DFT results

## TiIrAu [C2/m], (100) surface, 8.7 Å film
DFT-PBEsol results
D(E) averaged from about 0.2 eV below to about 0.2 eV above E$_F$: 0.877 states/eV per atom

## Pt5SiBi [P4/mmm], neutral Pt-on-Bi antisite, 28-atom cell
DFT-PBEsol results
remark: doubtful: the average over energy may be far from the value at the Fermi level itself, and can even change the other way
D(E) averaged from about 0.4 eV below to about 0.4 eV above E$_F$: 0.488 states/eV per atom

## Zn$_5$CdTe$_6$ [P3m1], neutral native Zn interstitial (Zn$_\text{i}$), 36-atom simulation cell
DFT-r2SCAN results
maximum host-atom displacement Δr$_{max}$: 0.125 Å

## Fr3LuF6 [I4/m], neutral F vacancy (4-fold site), 30-atom cell
DFT-r2SCAN results
average outward displacement of the defect's nearest neighbors: 0.145 Å
maximum host-atom displacement Δr$_{max}$: 0.242 Å

## (110) InCoIrHf surface [F$\bar{4}$3m], film thickness 9.0 Å
PBEsol+DMFT results
highest long-lived on-site d-electron moment in the paramagnetic (PM) phase: 0.473 μ_B
max. d-shell μ$_{inst}$: 1.490 μ_B
effective mass enhancement: 1.474

## Rh$_3$Ca$_2$As [R$\bar{3}$m], neutral missing Rh atom (V$_\text{Rh}$), 24-atom simulation cell
r2SCAN+D3(BJ)-ATM results
D(E) averaged from about 0.4 eV below to about 0.4 eV above E$_F$: 0.467 states/eV per atom

## clinopyroxene MgGeO$_3$, Ca incorporated on the Mg sublattice (Ca$_\text{Mg}$) (site 2 of 2), 1 of 8 replaced
MS-B86bl results
remark: doubtful: it includes the strain energy of another functional's geometry
substitutional energy: -0.60 eV

## (010) HfSc$_4$N$_5$ surface [Immm], film thickness 4.5 Å
DFT-HSE06 results
D(E) averaged from about 0.2 eV below to about 0.2 eV above E$_F$: 0.305 states/eV per atom

## NbRh [P21/m], (010) surface, 9.1 Å film
HSE03 results
work function Φ: 4.49 eV

## In$_2$Sc$_6$O [Fm$\bar{3}$m]
DFT-PBEsol results
bulk modulus: 83 GPa

## (110) MoNb$_2$Ti surface [Fm$\bar{3}$m], film thickness 9.1 Å
HISS results
D(E) averaged from about 0.2 eV below to about 0.2 eV above E$_F$: 1.020 states/eV per atom

## (110) AuPd$_4$Nb$_5$ surface [P4/mmm], film thickness 7.9 Å
r2SCAN+SOC results
calculated E$_g$: 0.00 eV

## (100) Mg$_5$Se$_4$Te surface [I$\bar{4}$m2], film thickness 8.6 Å
DFT-HSE06 results
ionization potential (IP): 6.08 eV

## (010) Cr$_2$Ag$_2$SiS$_6$ surface [C2/m], film thickness 15.4 Å
WC results
remark: not the ground state
ionization potential (IP): 4.98 eV

## Al$_9$Ru$_2$Y$_3$ [Immm], neutral missing Ru atom (V$_\text{Ru}$), 28-atom simulation cell
DFT-r2SCAN results
average outward displacement of the defect's nearest neighbors: 0.024 Å
maximum host-atom displacement Δr$_{max}$: 0.096 Å

## FeSrB [P4/nmm], La incorporated on the Sr sublattice (La$_\text{Sr}$), 1 of 8 replaced
DFT-PBEsol results
lattice parameter along the a axis: 3.672 Å
c: 8.644 Å
mean dopant-site bond length (CN = 9): 2.934 Å
lattice volume change on a per-atom basis: -1.198 %

## PdIr$_2$Y$_3$ [C2/m], Ni incorporated on the Pd sublattice (Ni$_\text{Pd}$), 1 of 4 replaced
TM results
remark: doubtful: it includes the strain energy of another functional's geometry
substitutional energy: 1.06 eV

## In2O3 [C2/m]
PBEsol+D3 results
remark: doubtful: it includes the strain energy of another functional's geometry
formation energy: -1.62 eV per atom
experiment: In2O3 (bixbyite, Ia-3): formation enthalpy = -926 kJ/mol, or -1.92 eV/atom

## Ga4N3P [I-42m], neutral P-on-N antisite (site 2 of 2), 32-atom cell, from the pure elements
DFT-PBEsol results
formation energy E$_f$: 1.80 eV

## Zn$_4$CdMgTe$_6$ [P1], neutral missing Zn atom (V$_\text{Zn}$) (site 4 of 4), 36-atom cell, μ$_i$ = μ$_i$(pure element)
DFT-HSE06 results
remark: doubtful: it includes the strain energy of another functional's geometry
formation energy E$_f$: 3.46 eV

## MgSrLiSiN$_3$ [C2/m]
DFT (LDA) results
remark: doubtful: it includes the strain energy of another functional's geometry
formation energy: -1.24 eV per atom

## Ti3Nb2Ru6Al [Pmm2], neutral Ti vacancy (next to 1 Al, 1 Nb, 8 Ru and 4 Ti), 24-atom cell, from the pure elements
PET-OMat-S (machine-learned potential) results
formation energy E$_f$: 3.23 eV

## (100) Al$_3$Co$_4$Ta surface [I4/mmm], film thickness 8.2 Å
DFT-r2SCAN results
work function Φ: 4.66 eV

## (11$\bar{2}$0) Zn$_2$CuIrBa$_4$ surface [P$\bar{6}$m2], film thickness 6.6 Å
DFT-PBEsol results
surface formation energy: 0.60 J/m^2

## GaSrNaF$_6$ [P312]
DFT-HSE06 results
calculated widest gap in the density of states around E$_F$: 8.525 eV
calculated gap between the highest occupied and lowest unoccupied levels: 8.525 eV

## Au7Ag5 [C2/m]
r2SCAN+rVV10+SOC results
remark: doubtful
D(E) averaged from about 0.4 eV below to about 0.4 eV above E$_F$: 0.247 states/eV per atom

## Pd$_6$Y$_2$P$_3$ [P31m], S incorporated on the P sublattice (S$_\text{P}$), 1 of 9 replaced
r2SCAN+D3(BJ)-ATM results
substitutional energy: 0.43 eV

## PbNiF$_6$ [R$\bar{3}$]
DFT-r2SCAN results
maximum site-projected spin moment: 1.745 μ_B

## SnGe$_2$SiSe$_7$S [P1]
PET-OMat-S (machine-learned potential) results
isotropic shear modulus μ (Hill approximation): 9.50 GPa
Hill Young's modulus E$_H$: 23.38 GPa
highest Γ-point phonon frequency of the simulation cell: 487.9 1/cm
energy relative to the composition-weighted average of SnGe$_2$SiSe$_8$ and SnGe$_2$SiS$_8$ in their P2 forms: -2.169 meV atom⁻¹
polycrystalline Poisson's ratio ν (Hill average): 0.230
polycrystalline longitudinal elastic wave velocity v$_l$: 2.594 km s⁻¹

## Cu$_5$Rh$_3$ [R$\bar{3}$m], neutral missing Cu atom (V$_\text{Cu}$) (site 1 of 3), 32-atom host supercell, Cu-rich regime
DFT-r2SCAN results
formation energy E$_f$: 1.70 eV

## Sn$_2$ZrHfS$_8$ [C2/m]
DFT-PBEsol results
remark: doubtful: the result may have an error that comes from the set-up or the analysis
effective mass of electrons: 0.28 mₑ

## (100) Co$_3$Fe$_5$ surface [I4/mmm], film thickness 9.9 Å
DFT-r2SCAN results
calculated E$_g$: 0.00 eV